Computed values

Sn2SSe3 (space group No. 7), 2D form, 2-layer-thick film | LDA (remark: doubtful) | electron affinity 5.49 eV
ZrSn2Se6 (space group No. 12), 2D form, number of layers: 1 | PBE+D3(BJ) | electron affinity 5.55 eV